Computed values

PBE+D3 run on orthorhombic Al2PBr (Pmn21) finished: mean electron mass = 0.97 m_e
DFT (LDA) run on tetragonal ZnSnO2 (P4mm), 1/1 superlattice (remark: doubtful) finished: mean electron mass = 0.34 m_e
DFT (PBE) run on chalcopyrite zinc germanium phosphide (remark: doubtful) finished: mean electron mass = 0.22 m_e
DFT (r2SCAN) run on tetragonal ordered Cs0.5Rb0.5SnBr3 (P4/mmm), 1/1 superlattice finished: mean electron mass = 0.14 m_e
DFT (PBE) run on cubic barium zirconate finished: mean electron mass = 0.50 m_e
WC run on trigonal CaMg2Sb2 (P-3m1) finished: mean electron mass = 0.30 m_e
DFT (LDA) run on monoclinic ordered KCl0.5I0.25Br0.25 (P2/c), 2/2 superlattice finished: mean electron mass = 0.37 m_e
GLLB-SC run on AlGaPAs (P-4m2), 2 + 2 superlattice finished: mean electron mass = 0.31 m_e
TASK run on half-Heusler TiNiGe finished: mean electron mass = 0.93 m_e
DFT (PBE) run on SnGeSi2O8 (Pm), 2 + 2 superlattice finished: mean electron mass = 0.33 m_e
PBEsol+D3(BJ) run on rhombohedral ordered KCl0.5Br0.5 (R-3m) finished: mean electron mass = 0.39 m_e
PBEsol+D3 run on rhombohedral ordered MgS0.5Te0.25Se0.25 (R3m), 1/1 superlattice finished: mean electron mass = 0.22 m_e
DFT (LDA) run on ZrSnSSe3 (P3m1), 1 + 1 superlattice (remark: doubtful: the gap is so narrow that the bands may be inverted) finished: mean electron mass = 0.38 m_e
DFT (PBEsol) run on tetragonal ordered Mg0.5Cd0.5Te (P-4m2) finished: mean electron mass = 0.12 m_e
r²SCAN+D3(BJ) run on 2H-WSe2 (P63/mmc) finished: mean electron mass = 0.49 m_e
DFT (LDA) run on monoclinic ordered SnTe0.25Se0.25S1.5 (C2), 1/1 superlattice finished: mean electron mass = 0.32 m_e
DFT (PBE) run on ZnSiS3 (Cc) finished: mean electron mass = 0.63 m_e
DFT (LDA) run on hexagonal TiSi2C3 (P63mc) finished: mean electron mass = 0.86 m_e
DFT (PBEsol) run on Cs2IBr (Pmma), 2 + 2 superlattice finished: mean electron mass = 0.29 m_e
DFT (PBE) run on orthorhombic GaAl2PAs2 (Imm2) (remark: doubtful) finished: mean electron mass = 0.23 m_e
DFT (PBE) run on SnSiC2 (P63mc) finished: mean electron mass = 0.32 m_e
SCAN run on trigonal ordered Hg0.5Zn0.5S0.5Se0.5 (P3m1) finished: mean electron mass = 0.06 m_e
DFT (r2SCAN) run on monoclinic ordered Cd0.25Mg0.75Se (Cm) finished: mean electron mass = 0.19 m_e
DFT (PBEsol) run on trigonal ordered ZnSe0.5S0.5 (P3m1), 4/4 superlattice finished: mean electron mass = 0.13 m_e
r²SCAN+D3(BJ) run on tetragonal ordered Al2Sb0.5As0.5Bi (P-4m2), 1/1 superlattice finished: mean electron mass = 0.08 m_e
DFT (PBEsol) run on defect chalcopyrite mercury thiogallate finished: mean electron mass = 0.18 m_e
DFT (PBE) run on SnGeSi4 (I-4m2), 1 + 1 superlattice finished: mean electron mass = 0.29 m_e
DFT (PBEsol) run on orthorhombic calcium chloride (Pnnm) finished: mean electron mass = 0.89 m_e
DFT (r2SCAN) run on cubic barium titanate finished: mean electron mass = 0.64 m_e; vs experiment: BaTiO3 (phase not stated): electron mass = 10 m_e (smallest effective mass, slightly oxygen-deficient)
DFT (LDA) run on monoclinic Ga2ScAlAs4 (Pm), 1/1 superlattice finished: mean electron mass = 0.05 m_e
DFT (PBE) run on CsAgO (Cmcm) finished: mean electron mass = 1.07 m_e
DFT (LDA) run on trigonal ScInGa2O6 (P-3m1), 1/1 superlattice finished: mean electron mass = 0.31 m_e